[r²SCAN+rVV10] SbSe2 (space group #12): calculated E_gap = 1.0 eV
[r2SCAN] NaAu9Zn3 (space group C2/m): calculated E_gap = 0.0 eV
[HSE06] Ca2Ga2O2Se3 (space group P-3m1): calculated E_gap = 0.8 eV
[DD-r²SCANH] ErSF (space group #129) (remark: 4f levels left out): calculated E_gap = 2.8 eV
[HSE06] HfO2 (space group P42/nmc): calculated E_gap = 6.4 eV; vs expt.: HfO2 (phase not stated): band gap 5.5 eV
[HSE06] TaIn24As7O56 (space group #5): calculated E_gap = 2.6 eV
[HSE06] Ho9NaSi6O26 (space group #143) (remark: 4f levels left out): calculated E_gap = 6.2 eV
[HSE06] BaZrTeO6 (space group P-31c): calculated E_gap = 4.7 eV
[HSE06] ZnSiAsP (space group #9): calculated E_gap = 1.8 eV
[HSE06] Ta7AuBa8O16N8 (space group #99): calculated E_gap = 0.9 eV
[HSE06] Ca3Na2Cl8 (space group #166): calculated E_gap = 6.8 eV
[HSE06] MoTeSe (space group P-3m1): calculated E_gap = 1.0 eV